{"compound": "Ba2VO3(PO4)", "space_group": "Cm", "method": "r²SCAN", "volume [Å³/atom]": 17.5}
{"compound": "TaIrZn", "space_group": "P-62m", "method": "r²SCAN", "volume [Å³/atom]": 15.2}